Relaxed structures from a DFT study of these cases:
- bulk tetragonal (P4mm) PbTiO3; stress-free
- bulk rock-salt VN; stress-free
- a shorted capacitor of tetragonal (P4mm) PbTiO3 (001) between VN(001) electrodes; 16 cation planes thick, ending in TiO2 below and PbO above, rock-salt VN strained to fit the film, abrupt single-domain model

They can include metastable forms, forms that only their symmetry keeps from distorting, and reference structures, such as a clean host or a free molecule. Many lattices were held, and may come from another functional. Learned potentials proposed many of the starting structures, and made any amorphous part.

A periodic stack of film and electrode (10 N, 24 O, 8 Pb, 8 Ti and 10 V atoms), relaxed in r2SCAN+rVV10 with its third lattice vector free:
60
Lattice="3.8785 0 0 0 3.8785 0 0 1.9393 45.2454" pbc="T T T"
Pb 0 3.879 0.021
O 0 1.939 1.611
O 1.939 3.879 1.611
Ti 1.939 1.939 1.951
O 1.939 1.939 3.72
Pb 0 3.879 4.187
O 0 1.939 5.78
O 1.939 3.879 5.78
Ti 1.939 1.939 6.118
O 1.939 1.939 7.887
Pb 0 3.879 8.352
O 0 1.939 9.95
O 1.939 3.879 9.95
Ti 1.939 1.939 10.287
O 1.939 1.939 12.057
Pb 0 3.879 12.522
O 0 1.939 14.124
O 1.939 3.879 14.124
Ti 1.939 1.939 14.46
O 1.939 1.939 16.232
Pb 0 3.879 16.694
O 0 1.939 18.301
O 1.939 3.879 18.301
Ti 1.939 1.939 18.634
O 1.939 1.939 20.409
Pb 0 3.879 20.861
O 0 1.939 22.472
O 1.939 3.879 22.472
Ti 1.939 1.939 22.798
O 1.939 1.939 24.578
Pb 0 3.879 25.008
O 0 1.939 26.628
O 1.939 3.879 26.629
Ti 1.939 1.939 26.948
O 1.939 1.939 28.757
Pb 0 3.879 29.082
N 1.939 3.879 31.646
N 0 1.939 31.66
V 1.939 1.939 31.993
V 0 3.879 31.979
V 0 1.939 33.863
V 1.939 3.879 33.865
N 1.939 1.939 33.99
N 0 3.879 33.996
N 1.939 3.879 35.959
N 0 1.939 36.068
V 1.939 1.939 36.492
V 0 3.879 36.497
V 0 1.939 38.224
N 1.939 1.939 38.515
N 0 3.879 38.522
V 1.939 3.879 38.822
N 0 1.939 40.4
V 1.939 1.939 40.726
V 0 3.879 40.726
N 1.939 3.879 40.792
O 1.939 1.939 42.686
O 0 3.879 42.687
Ti 1.939 3.879 43.046
O 1.939 3.879 44.816

A periodic stack of film and electrode (10 N, 24 O, 8 Pb, 8 Ti and 10 V atoms), relaxed in r2SCAN+rVV10 with its third lattice vector free:
60
Lattice="3.8785 0 0 0 3.8785 0 0 1.9393 44.7014" pbc="T T T"
O 0 1.939 1.48
O 1.939 3.879 1.481
Ti 1.939 1.939 1.91
O 1.939 1.939 3.657
Pb 0 3.879 4.21
O 0 1.939 5.758
O 1.939 3.879 5.758
Ti 1.939 1.939 6.137
O 1.939 1.939 7.896
Pb 0 3.879 8.404
O 0 1.939 9.977
O 1.939 3.879 9.978
Ti 1.939 1.939 10.333
O 1.939 1.939 12.1
Pb 0 3.879 12.578
O 0 1.939 14.168
O 1.939 3.879 14.169
Ti 1.939 1.939 14.508
O 1.939 1.939 16.283
Pb 0 3.879 16.731
O 0 1.939 18.338
O 1.939 3.879 18.338
Ti 1.939 1.939 18.659
O 1.939 1.939 20.445
Pb 0 3.879 20.856
O 0 1.939 22.482
O 1.939 3.879 22.482
Ti 1.939 1.939 22.776
O 1.939 1.939 24.58
Pb 0 3.879 24.936
O 0 1.939 26.594
O 1.939 3.879 26.594
Ti 1.939 1.939 26.839
O 1.939 1.939 28.674
Pb 0 3.879 28.967
O 0 1.939 30.675
O 1.939 3.879 30.675
Ti 1.939 1.939 30.815
V 0 1.939 32.742
N 0 3.879 32.713
V 1.939 3.879 32.742
N 1.939 1.939 32.942
V 0 3.879 34.701
N 0 1.939 34.902
N 1.939 3.879 34.908
V 1.939 1.939 35.264
V 0 1.939 36.946
V 1.939 3.879 36.979
N 1.939 1.939 37.349
N 0 3.879 37.487
N 0 1.939 39.443
N 1.939 3.879 39.361
V 1.939 1.939 39.594
V 0 3.879 39.555
V 0 1.939 41.422
N 1.939 1.939 41.65
N 0 3.879 41.668
V 1.939 3.879 42.241
O 1.939 3.879 43.95
Pb 0 1.939 44.664
